Computed values

r2SCAN run on Co on the Si site at the (113) twin boundary in C54 TiSi₂, most stable site, one solute atom per 0.72 nm², with a the shortest axis and c the longest finished: closest Co-Si separation at the solute atom = 2.22 Å, closest Co-Ti separation at the solute atom = 2.57 Å, Bader partial charge of the Co impurity atom = -1.07 e, Hirshfeld-partitioned magnetic moment of solute Co = 0.00 μ_B, V_Vor(Co solute) = 11.3 Å³